First-principles data

compound & symmetry & system & functional & effective mass of electrons [m_e] \\
\hline
ottemannite Sn2S3 & Pnma & +2% biaxial strain in the (010) plane & r²SCAN & 0.78 \\
YYbAl2O6 & P-3m1 & +1.2% shear strain between [1-100] and [0001] & r²SCAN & 0.41 \\